DFT (LDA) run on zinc-blende cadmium(II) selenide finished: computed VBM–CBM gap = 0.4 eV; vs measured: band gap 1.7 eV (sphalerite, 300 K, direct)
DFT-PBEsol run on Pd3CuAu2In6 in R-3 finished: computed VBM–CBM gap = 0.0 eV
GFN1-xTB (tight binding) run on 3R-tungsten(IV) sulfide, (0001) plane strained biaxially by +1.5% (remark: doubtful: it relaxed to a cell whose proportions differ from the given one's by over 8%) finished: computed VBM–CBM gap = 1.5 eV; vs measured: unstrained WS2 (3R, R3m): optical gap 2.07 eV
DD-r2SCANH run on CsCl-type strontium monoxide finished: computed VBM–CBM gap = 5.3 eV; vs measured: SrO (phase not stated): band gap 5.7 eV (indirect, approximate)
r2SCANh run on ordered MgP0.5Sb1.5 in Cmc21 finished: computed VBM–CBM gap = 0.8 eV
DFT (LDA) run on In3Ga3SSe5 in Cm finished: computed VBM–CBM gap = 0.5 eV
optB88-vdW run on dicobalt boride (Co2B) in I4/mcm, at 8 GPa finished: computed VBM–CBM gap = 0.0 eV; vs measured: Co2B (I4/mcm) at ambient pressure: band gap 0 eV (a metal, no gap)
DFT (LDA) run on rhombohedral perovskite potassium metaniobate finished: computed VBM–CBM gap = 2.3 eV
DFT-PBEsol run on RbAlC2O6 in R-3, constrained to the KAlC2O6 lattice finished: computed VBM–CBM gap = 4.6 eV
DFT-HSE06 run on KSePS in Cc finished: computed VBM–CBM gap = 2.5 eV
DFT-r2SCAN run on CaMg2Sb2 in P-3m1 finished: computed VBM–CBM gap = 1.2 eV
DFT-r2SCAN run on BaAgO2 in Cmmm, constrained to the SrAgO2 lattice finished: computed VBM–CBM gap = 0.0 eV
DFT-HSE06 run on SiC2N4 in Pn-3m, at 3 GPa finished: computed VBM–CBM gap = 5.6 eV
DFT-HSE06 run on Cs2MgCdAs2 in P-4m2 finished: computed VBM–CBM gap = 1.3 eV
DFT-HSE06 run on ZnAlB4 in P6/mmm, constrained to the MgAlB4 lattice finished: computed VBM–CBM gap = 0.0 eV
HISS+SOC run on TaWMoN3 in R3 finished: computed VBM–CBM gap = 0.0 eV
DFT-r2SCAN run on LaZnSn2 in P4/nmm, on the lattice of YZnSn2 finished: computed VBM–CBM gap = 0.0 eV
HISS run on RhGaS in Pmn21, under uniaxial strain of -2% in the [010] direction finished: computed VBM–CBM gap = 0.9 eV
DFT-HSE06 run on KCuSe in Cmcm finished: computed VBM–CBM gap = 2.7 eV
PBEsol+DMFT run on Ag3NbSeTe3 in R3m finished: computed VBM–CBM gap = 0.2 eV
optB88-vdW run on Mg2Cd2STe3 in Cm, at 1 GPa finished: computed VBM–CBM gap = 1.2 eV
HISS+SOC run on ordered Sr0.5Ca0.5I2 in P2/m, (100) plane strained biaxially by -1% finished: computed VBM–CBM gap = 4.8 eV
GLLB-SC run on wurtzite-kesterite AZTS, (001) plane strained biaxially by -0.75% finished: computed VBM–CBM gap = 1.8 eV
DFT-HSE06 run on Zr2GaC in P63/mmc finished: computed VBM–CBM gap = 0.0 eV